1. rhombohedral AlF3, +1% (0001) biaxial strain: PBEsol wavenumber of the lowest-lying optical phonon at the Brillouin zone centre (negative if imaginary) 69.16 cm^-1, ⟨ε∞⟩ 1.958, direction-averaged n(0) 1.399, birefringence Δn (ne − no) 0.000 [measured: unstrained AlF3 (R-3c): refractive index = 1.385]
2. NbReS2Se2 (#160): PBE+D3(BJ) formation energy per atom -0.66 eV/atom
3. AlIn2N5Sc2 (#107): SCAN me* 0.32 m₀
4. YLaCl6 (P-6), +2% biaxial strain in the (0001) plane: r²SCAN calculated band gap Eg 4.43 eV
5. zinc-blende AsGa, +1% (001) biaxial strain: r2SCAN0 calculated direct gap Eg,dir 1.635 eV [measured: unstrained AsGa (cubic, F-43m): band gap = 1.42 eV (direct)]
6. LaLi4Rb (#191), -3% uniaxial deformation along [0001]: LDA (remark: without LO-TO splitting) highest Γ-point phonon frequency 309 cm^-1
7. BiNbCl8 (C2/m): HSE03 calculated band gap Eg 0.92 eV
8. CO4Sn (#3): r²SCAN (remark: doubtful: it includes the strain energy of another functional's geometry) formation energy per atom -1.29 eV/atom